At the r²SCAN level, cubic ScMgIrSn (F4̄3m, #216) shows a shear modulus of 42.0 GPa, a Young's modulus of 114 GPa, a Poisson ratio of 0.35, a density of 8.94 g/cm³, a hydrostatic bulk modulus of 128 GPa and a universal anisotropy index of 7.5. At the r²SCAN level, tetragonal SrMgIn (P4/nmm, #129) shows a mean Bader basin volume (Sr) of 23.9 Å³, a mean Bader basin volume (Mg) of 10.5 Å³ and a mean Bader basin volume (In) of 59.1 Å³. At the r²SCAN level, orthorhombic Ti₃GaO (Cmcm, #63) shows an elastic constant (C11) of 223 GPa, an elastic constant (C12) of 144 GPa, an elastic constant (C13) of 140 GPa, an elastic constant (C22) of 236 GPa, an elastic constant (C23) of 98.2 GPa and an elastic constant (C33) of 277 GPa. According to r²SCAN, orthorhombic Ti₃Al (Pmmn, #59) has an elastic constant (C44) of 58.1 GPa, an elastic constant (C55) of 80.0 GPa and an elastic constant (C66) of 68.5 GPa. According to r²SCAN, rhombohedral ordered Mg₁.₅Zn₃.₅Cu (R3̄m, #166) has a field gradient Vzz (Cu) of -1.76 ×10²¹ V/m², a field gradient's asymmetry (Cu) of 0.00, a quadrupole coupling size (Cu) of 9.34 MHz and a highest NQR line (Cu) of 4.67 MHz. At the r²SCAN level, tetragonal Sc₅IrZn₄ (P4/mmm, #123) shows a states at the Fermi level of 0.68 per eV per atom. At the r2SCAN+rVV10 level, FrRaNbS4 (P21/m) shows an electrons per atom (filled shells, Nb 4d) of 3.9, an electrons per atom (filled shells, S 3p) of 4.8 and a band centre from the valence band top (filled shells, S 3p) of -1.54 eV. According to r²SCAN, Y3Pd2 (P4/mbm) has a nearest neighbours (Pd–Pd) of 2.92 Å and a nearest neighbours (Y–Pd) of 3.00 Å. According to r²SCAN, tetragonal Ni₁₂PtSb₃ (P4/mmm, #123) has a states at the Fermi level per eV per atom of its element (Ni 3d) of 0.95, a states at the Fermi level per eV per atom of its element (Pt 5d) of 1.09, a states at the Fermi level per eV per atom of its element (Sb 5s) of 0.023 and a states at the Fermi level per eV per atom of its element (Sb 5p) of 0.22. At the r²SCAN level, orthorhombic Sc₆MgAg₅ (Immm, #71) shows a resistivity times mean free path along worst axis of 15.2 ×10⁻¹⁶ Ω m². At the r2SCAN shifted to the HSE06 gap level, trigonal BaOsTeO₆ (P312, #149) shows a theoretical onset above band gap of 0.00 eV, an onset of direct absorption at 10 per μm of 1.32 eV, a direct absorption at 589 nm of 18 per μm and an efficiency of an ideal solar cell 0.5 μm thick by direct absorption of 33.2 %. According to r2SCAN+rVV10, tetragonal Fe(BC₄N₄)₂·2H₂O (I4̄2d, #122) has an electron mass (in the ab plane) of 33 m_e and an electron mass (along c) of 42 m_e.